Computed values

When the (1 1 2) surface of NiCu₆Ge (P4/mmm) is calculated with RPBE (remark: on (112), next to Ni), the RPBE activation energy for H₂* dissociation is 0.16 eV and the RPBE energy of the H₂ dissociation transition state relative to the gas-phase molecule and clean surface is -0.11 eV.
We ran r²SCAN+U on Ca₇Cu₈NiO₁₆ (Amm2) and found that its theoretical density is 4.93 g/cm^3 and its energy relative to competing phases is 56 meV atom⁻¹.
When Rb₄NaY₂TaO₈ (Cmce) is calculated with r²SCAN+rVV10, the modulus of rigidity is 50 GPa and the modulus of elasticity is 127 GPa.
We ran r²SCAN (on a learned potential's structures, which DFT didn't relax again where its forces were small, with any size correction from that potential's own relaxations) on Ba₂YInO₅ (Ima2) (ion: O, by: vacancy, directions: 3) (remark: here with no correction for the supercell's size) and found that its 3D percolation barrier for vacancy-mediated O migration is 1.00 eV.